{"formula": "rutile molybdenum(IV) oxide", "xc": "DFT-PBEsol", "magnetization M [μ_B/atom]": 0.62}
{"formula": "CoV", "sg": "Pm-3m", "xc": "N12", "magnetization M [μ_B/atom]": 0.89}
{"formula": "Mn1 N1 Si1 Y1", "sg": "No. 129", "xc": "DFT-r2SCAN", "magnetization M [μ_B/atom]": 0.41}
{"formula": "O3 V1 Zn1", "sg": "No. 2", "case": "(001) face, 19.9-Å-thick slab", "xc": "DFT-HSE06", "magnetization M [μ_B/atom]": 0.20}
{"formula": "Co1 Pt1", "case": "(10-10) film, approx. thickness 9 Å, Al instead of the outermost Pt", "xc": "DFT-HSE06", "magnetization M [μ_B/atom]": 1.09}
{"formula": "Fe1 Ni3 Pd1", "sg": "No. 2", "xc": "DFT-PBEsol", "magnetization M [μ_B/atom]": 1.00}
{"formula": "Mg2 O8 V3", "sg": "No. 12", "xc": "DFT-HSE06", "magnetization M [μ_B/atom]": 0.08}
{"formula": "Cr1 Rb1 Se2", "sg": "No. 160", "xc": "PBEsol+U+SOC", "magnetization M [μ_B/atom]": 0.75}
{"formula": "Fe5 Sn1", "sg": "No. 164", "case": "(101̄0) face, 14.2-Å-thick slab", "xc": "SOGGA", "magnetization M [μ_B/atom]": 2.05}
{"formula": "Fe1 Ir2 Mg1", "sg": "No. 225", "case": "(110) face, 4.3-Å-thick slab", "xc": "DFT-r2SCAN", "magnetization M [μ_B/atom]": 0.91}
{"formula": "Li1 Se4 Ti1 V1", "sg": "No. 8", "case": "(010) face, 5.2-Å-thick slab", "xc": "DFT-PBEsol", "magnetization M [μ_B/atom]": 0.12}
{"formula": "Co2 Ni1 Pd1", "sg": "No. 187", "xc": "DFT-r2SCAN", "magnetization M [μ_B/atom]": 1.22}